* AuO2Sc (R-3m, #166): MACE-MPA-0 (machine-learned potential) volume 14.3 Å^3/atom